First-principles data

When a (111) thin film of NiSi2 (about 9 Å thick, with Cu for the outermost Si) is calculated with DFT-PBE, the DOS near EF (about ±0.2 eV) is 0.416 states/eV per atom.

We ran DFT-PBEsol on fcc Ir and found that its DOS near EF (about ±0.2 eV) is 0.914 states/eV per atom and its average Fermi velocity is 7.891 10⁵ m/s.

We ran DFT-PBEsol on the (0 0 1) surface plane of PdNi (C2/m, No. 12) (17.3 Å film) and found that its DOS near EF (about ±0.2 eV) is 1.526 states/eV per atom, its spin polarisation of the electronic states near the Fermi level is -75.73 % and its maximum spin magnetic moment on a single atom is 0.853 μB.

We ran DFT-PBE on the (1 0 1) surface plane of Co2B (I4/mcm, No. 140) (4.8 Å film) and found that its DOS near EF (about ±0.2 eV) is 1.276 states/eV per atom, its spin polarisation of the electronic states near the Fermi level is -62.70 % and its maximum spin magnetic moment on a single atom is 1.254 μB.

When FeNiB2 (Pmn2_1, No. 31) is calculated with DFT-PBE (remark: doubtful), the DOS near EF (about ±0.2 eV) is 0.367 states/eV per atom.

We ran RPBE on the (1 1 1) surface plane of body-centered cubic K (21.4 Å film) and found that its DOS near EF (about ±0.2 eV) is 0.869 states/eV per atom.

When the (0 1 0) surface plane of MnCoP (Pnma, No. 62) (3.4 Å film) is calculated with DFT-PBEsol, the DOS near EF (about ±0.2 eV) is 0.854 states/eV per atom, the spin polarisation of the electronic states near the Fermi level is -18.14 % and the maximum spin magnetic moment on a single atom is 2.810 μB.

When the (1 0 0) surface plane of Cu2NiSn (Ama2, No. 40) (6.5 Å film) is calculated with DFT-PBE (remark: doubtful), the DOS near EF (about ±0.2 eV) is 0.594 states/eV per atom.

When the (10-10) surface plane of ZrN (P6_3/mmc, No. 194) (5.5 Å film) is calculated with DFT (LDA), the DOS near EF (about ±0.2 eV) is 0.469 states/eV per atom.

We ran PBE+D3(BJ) on Cd2AsBr (P3m1, No. 156) and found that its DOS near EF (about ±0.2 eV) is 0.141 states/eV per atom.

We ran DFT-PBEsol on the (10-11) surface of GeSb2Te4 (R-3m) (11.0 Å film) (remark: doubtful) and found that its DOS near EF (about ±0.2 eV) is 0.295 states/eV per atom.

When the (001) surface of NbGe2 (I4/mmm) (8.5 Å film) is calculated with DFT-PBE, the DOS near EF (about ±0.2 eV) is 0.386 states/eV per atom.

When the (0001) surface of hcp Au (P63/mmc) (21.9 Å film) is calculated with DFT (r2SCAN), the DOS near EF (about ±0.2 eV) is 0.294 states/eV per atom.

When the (0001) surface plane of hcp Ag (P6_3/mmc, No. 194) (14.1 Å film) is calculated with DFT (LDA), the DOS near EF (about ±0.2 eV) is 0.291 states/eV per atom.

When a (11-20) thin film of SrAl2Si2 (about 8 Å thick (on the ordered crystal's own axes), with Y for the outermost Sr) is calculated with DFT (r2SCAN) (remark: doubtful), the DOS near EF (about ±0.2 eV) is 0.471 states/eV per atom.

When a (100) thin film of InAl6 (about 14 Å thick ({221} on the underlying cubic axes), with Zn for the outermost Al) is calculated with DFT (LDA), the DOS near EF (about ±0.2 eV) is 0.403 states/eV per atom.

We ran DFT (LDA) on the (0 0 1) surface plane of NaCl-type LaTe (13.0 Å film) and found that its DOS near EF (about ±0.2 eV) is 0.793 states/eV per atom.

We ran RPBE+D3 on the (1 0 0) surface plane of NaAlSi (P4/nmm, No. 129) (10.2 Å film) and found that its DOS near EF (about ±0.2 eV) is 0.157 states/eV per atom.

When the (1 0 0) surface plane of KIn2Ga2 (I4/mmm, No. 139) (11.5 Å film) is calculated with DFT-PBEsol (remark: doubtful), the DOS near EF (about ±0.2 eV) is 0.433 states/eV per atom.

When TiCo (Pm-3m, No. 221) is calculated with DFT-PBEsol, the DOS near EF (about ±0.2 eV) is 1.115 states/eV per atom, the average Fermi velocity is 3.264 10⁵ m/s and the maximum spin magnetic moment on a single atom is 0.673 μB.

When the (0 0 1) surface plane of FeB-type TiSi (5.0 Å film) is calculated with DFT-PBEsol, the DOS near EF (about ±0.2 eV) is 1.226 states/eV per atom.

We ran DFT-PBE on the (10-10) surface plane of breithauptite (NiSb) (P6_3/mmc, No. 194) (6.9 Å film) and found that its DOS near EF (about ±0.2 eV) is 0.914 states/eV per atom.

When the (111) surface of PdMg3 (Pm-3m) (7.2 Å film) is calculated with DFT (LDA) (remark: doubtful), the DOS near EF (about ±0.2 eV) is 0.515 states/eV per atom.

We ran DFT-PBE on fluorite-type CoSi2 and found that its DOS near EF (about ±0.2 eV) is 0.350 states/eV per atom and its average Fermi velocity is 7.363 10⁵ m/s.